Computed values

Q: What does DFT-r2SCAN give for an O atom (bonded to 1 In, 1 Ga and 2 Zn; 3.78 Å from the defect) at an O vacancy (charge 0; the missing O was bonded to 1 In and 2 Ga; nearest metals Ga at 1.7 Å, In at 2.0 Å, Ga at 2.1 Å, Ga at 3.0 Å and Zn at 3.3 Å) in a-InGaZnO4 obtained at a quenching rate of 270 K ps⁻¹ (remark: such values missed their lab check; a learned potential made the glass)?
A: The C_Q(¹⁷O) is 3.14 MHz and the asymmetry η_Q of the quadrupole coupling tensor is 0.85.